According to HSE06, W incorporated on the Nb sublattice (3-fold site) in rhombohedral Ba5 Li1 Nb4 O15 (R-3m, rhombohedral) (1/4 substitution) (remark: doubtful: it includes the strain energy of another functional's geometry) has a substitution energy E_sub of 2.8 eV.
At the HSE06 level, rhombohedral In4 Mg1 S8 Sn1 (R3m, rhombohedral) shows an electronic density of states near the Fermi level (within about 0.4 eV) of 0.123 states/eV per atom.
According to WC, the orthorhombic Ag5 Ba1 Ga2 (010) surface (Immm, orthorhombic) (thickness t = 7.5 Å) has a work function φ of 3.3 eV.
According to PET-OMat-S (machine-learned potential), monoclinic Ni2 Pt1 Rh5 (Cm, monoclinic) has an atomic volume of 14 Å^3/atom.
At the r2SCAN level, the trigonal Au2 Sr1 Y1 Zn2 (11-20) surface (P-3m1, trigonal) (thickness t = 9.1 Å) (remark: doubtful) shows an electronic density of states near the Fermi level (within about 0.2 eV) of 0.734 states/eV per atom.
According to PBEsol, the tetragonal Rh3 W2 Zn1 (110) surface (P4/mmm, tetragonal) (thickness t = 7.8 Å) has a work function φ of 4.8 eV.
At the rVV10 level, rhombohedral S2 Sb2 Te1 (R3m, rhombohedral) shows an atomic volume of 28 Å^3/atom.
At the r2SCAN level, KAsF4 (C2) shows an atomic volume of 17 Å^3/atom.
According to PBEsol, a neutral Ru vacancy (site 1 of 2) in tetragonal Al6 Cu1 Ni3 Ru2 (P4mm, tetragonal) (periodic cell with 48 atoms) has an electronic density of states near the Fermi level (within about 0.4 eV) of 0.401 states/eV per atom.
According to r²SCAN+rVV10, a neutral Ni-on-Ir antisite in rhombohedral Ir1 Mg1 Ni2 O6 (R3, rhombohedral) (40-atom simulation cell, with respect to the elemental phases) (remark: doubtful: it includes the strain energy of another functional's geometry) has a formation energy E_f of 0.2 eV.
At the r²SCAN+D3(BJ) level, a two-dimensional (2D) nanosheet of rhombohedral I6 Li2 Se1 (R-3, rhombohedral) (3-layer) shows an IP of 6.6 eV.
At the r²SCAN+SOC level, the orthorhombic B2 Hf2 In1 (110) surface (Cmmm, orthorhombic) (thickness t = 9.1 Å) shows a surface energy per unit area of 2.3 J m-2.